{"compound": "Ni2Al3", "space_group": "P-3m1", "system": "vacancy-assisted Ge migration, on Al's site, paired with a vacancy of Al", "method": "r²SCAN", "Q_Bader(Ge), lowest-energy state [e]": -0.37, "magnetic moment of Ge in the lowest-energy state [Bohr magnetons]": 0, "relaxation volume Ω_rel of the lowest-energy state [Å³]": -5.7, "closest Ge-Ni contact in the lowest-energy structure [Å]": 2.40, "closest Ge-Al contact in the lowest-energy structure [Å]": 2.72}
{"compound": "an extra Ge atom in organosilicate glass (SiCOH) with CH2 as a quarter of its bridges", "system": "charge +1, mean over cells' lowest sites", "method": "r²SCAN", "remark": "the glass is a bond-switching model", "Bader charge of Ge [e]": 0.77, "total magnetization [Bohr magnetons]": 1}
{"compound": "Si0.5Ge0.5(100), with OH on each dimer's Si and H on its Ge, on alternate sides of the row", "system": "surface Ge atom (bonded to H and 2 Ge, and to F of the adsorbate; 1.4 Å below the adsorbate-free surface's top heavy atom) beside reacted XeF2 (split into Xe (with no bond to the surface), F (on Ge) and F (on Si)), coverage 0.82 per nm²", "method": "r²SCAN on r²SCAN+rVV10 geometries", "remark": "one random arrangement of the alloy; other products may be lower", "ground-state QTAIM charge of Ge [e]": 0.90, "Bader charge on Ge in the core-hole state, including the charge of the hole [e]": 0.78}
{"compound": "wurtzite GaN", "system": "Ge_Ga–Al_Ga, charge +1, atom: Ge with 4 N at 1.88 to 1.89 Å, part of the defect", "method": "r²SCAN", "Ge Bader charge q (ground state) [e]": 2.02}
{"compound": "OH/H-terminated Ge(100)-(2×1) (one of each per dimer, all OH on the same side of the dimer row)", "system": "surface Ge atom (bonded to H and 3 Ge; 1.6 Å below the adsorbate-free surface's top heavy atom) beside reacted SiH2Cl2 (split into Cl2H2OSi (with OH from the slab, with no bond to the surface) and H (on Ge)), coverage 0.78 per nm²", "method": "r²SCAN on r²SCAN+rVV10 geometries", "remark": "other products may be lower", "ground-state QTAIM charge of Ge [e]": 0.31, "Bader charge on Ge in the core-hole state, including the charge of the hole [e]": 0.00}